MnCoGa (I4mm)
functional: r2SCAN
mass density: 7.93 g/cm³
decomposition energy (negative if stable): -6 meV/atom
atomization energy per atom: 3.84 eV/atom
total density of states (TDOS) at EF: 0.17 per eV per atom

mazorite (Ba3(PO4)2)
functional: r2SCAN+rVV10
mass density: 5.31 g/cm³
decomposition energy (negative if stable): -163 meV/atom
atomization energy per atom: 6.03 eV/atom
lab value: density = 5.25 g/cm³